| crystal | space group | theory | result |
|---|---|---|---|
| Tl4TeSe3 | C2/c | r²SCAN+rVV10 | average volume per atom 31 Å³/atom |
| Cs2AsTe3 | P21/c | HSE06 | E-modulus 12.7 GPa; modulus of elasticity in shear 5 GPa; K 10 GPa; A^U 0.91 |